Formula & Symmetry & Method & Largest spin polarisation along any direction of a current that phonons alone scatter [%] & Size of the mean spin polarisation of a current that phonons alone scatter [%] & Phonon-limited resistivity at 300 K along the best direction [μΩ cm] \\
\hline
hexagonal HoMn$_{6}$Ge$_{6}$ & P6/mmm & DFT-PBEsol & 0.00 & 0.00 & 63.34 \\